First-principles data

HISS run on CaHInSi (P3m1) finished: electron effective mass m* = 0.26 mₑ
LAK run on BrCaO6Rh (P312) finished: electron effective mass m* = 1.48 mₑ
r2SCAN+rVV10 run on Ba3In4O9 (R-3) finished: electron effective mass m* = 0.27 mₑ
SCAN+rVV10 run on La2OTeS (Ima2) finished: electron effective mass m* = 0.44 mₑ
SCAN+rVV10 run on NaAlSiO4 (I-4) finished: electron effective mass m* = 0.48 mₑ
HSE run on GaOPSe2Te (P1) finished: electron effective mass m* = 0.83 mₑ
r²SCAN run on CsHgRbTe (F-43m) finished: electron effective mass m* = 0.35 mₑ
r2SCAN+rVV10 run on CuSCO3F3 (R-3) finished: electron effective mass m* = 1.01 mₑ
HISS+SOC run on As2BeMgP2Pb2 (P1) (remark: doubtful) finished: electron effective mass m* = 0.21 mₑ
r²SCAN run on Cs2H5Li3 (C2/m) finished: electron effective mass m* = 0.78 mₑ
r2SCAN+SOC run on Ag2Br6GeSn (R3) finished: electron effective mass m* = 1.02 mₑ
HSE run on GeN4O2Ti3 (P1) (remark: doubtful) finished: electron effective mass m* = 2.18 mₑ
GAM run on GaKSi (P-6m2) (remark: doubtful) finished: electron effective mass m* = 0.34 mₑ
r²SCAN run on GeHfO3 (R3m) finished: electron effective mass m* = 0.64 mₑ
r2SCAN+D3(BJ) run on HfO8Zr3 (P1) finished: electron effective mass m* = 1.54 mₑ
rMS-RPBEl run on Br4InRb2Tl (P2/m) finished: electron effective mass m* = 0.55 mₑ